First-principles data

PBEsol + non-self-consistent spin-orbit coupling on rescaled r2SCAN geometries predicts that a free-standing 0.65 nm thick (0001) film of Os (P63/mmc) (3 atomic layers, with 7.7 O atoms/nm² adsorbed in an ordered layer on the top face, 300 K, current along [1-100]) (remark: not checked against measurements) has a ballistic conductance per width (Fermi level shifted by -0.2 eV) of 9.30 G₀/nm, a ballistic conductance per width (Fermi level shifted by -0.1 eV) of 8.88 G₀/nm, a ballistic conductance per width (Fermi level shifted by +0.1 eV) of 9.07 G₀/nm and a ballistic conductance per width (Fermi level shifted by +0.2 eV) of 8.73 G₀/nm.